DFT results

Task: estimate the HSE06 hybrid DFT result for Zr on Al's site next to interstitial H in wurtzite AlN (P63mc) (charge +1, spin 1/2, about Cs symmetry, nucleus: N with 4 Al at 1.89 to 1.90 Å, 2.29 Å from the atom with the most spin) (remark: this charge is never the stable one).
Answer: isotropic ¹⁴N hyperfine coupling a 8.59 MHz, axial ¹⁴N hyperfine coupling b (A∥ = a + 2b) 3.66 MHz, quadrupole coupling eQVzz/h of ¹⁴N -0.10 MHz, field-gradient asymmetry η 0.14, net spin on the atom (in its Voronoi cell) 0.066 electrons and net s spin on the atom (in its PAW sphere) 0.004 electrons